Simulation summary

[GGA-PBE] KScO₂ (R3̄m): computed Eg^dir = 4.193 eV
[GGA-PBEsol] tungsten mononitride (P6₃mc), biaxially strained by -2.4% in the (0001) plane: εzz (z normal to the (0001) plane) = 1.724 %
[r2SCAN+rVV10] Sn₅MgS₆ (P4mm): direction-averaged hole mass mh (harmonic mean) = 0.576 m₀
[PBE+U] AgCuVO₄ (Pnma): volume per atom = 13 Å³ per atom
[PET-OMat-S (machine-learned potential)] LaAl₂N₃ (P3̄m1): C44 = 72.46 GPa
[r2SCAN+rVV10] ZrPdTe₄ (P3̄m1): electronic DOS in a window of about ±0.2 eV centered on the Fermi energy = 0.283 states/eV per atom
[GGA-PBEsol] La3TiAl2O9 (P4/mmm), +2% biaxial strain in the (001) plane: εzz (z normal to the (001) plane) = -1.573 %
[GGA-PBEsol] InGaAl₆N₈ (Pm), uniaxial strain ∥ [010]: +1.2%: largest N–ligand distance in the first coordination shell = 2.140 Å, mean lateral strain ε_lat = -0.307 %